{"formula": "clean Mo(100) surface after addition of 2.5 S/nm²", "case": "recoil ejection of Mo from the surface, outward kick perpendicular to the surface on the Mo atom (9 Mo-Mo plus 1 Mo-S surface bonds, 0.98 Å below the top atom), 0.79 nm² supercell at 0 K, one trajectory after 7.046 eV recoil", "xc": "r2SCAN molecular dynamics", "Mo restoring force (t = 162.98 fs) [eV/Å]": 0.47, "Mo restoring force (t = 209.69 fs) [eV/Å]": 0.26, "Mo restoring force (t = 260.65 fs) [eV/Å]": 0.21}